Simulation summary

Within HSE06 on r2SCAN+rVV10 geometries, a bilayer of GaSe-type GaInS2 (S-In-Ga-S from the bottom) on ZrS2 in AbC BaaB stacking (sites lettered from the bottom, anions in capitals, strained to a common lattice) (remark: not checked against measurements) is found to have a calculated bandgap energy of 1.91 eV.